Calculated properties

- Cd3PbTe4 in P-43m: DFT (r2SCAN) bulk modulus B 36 GPa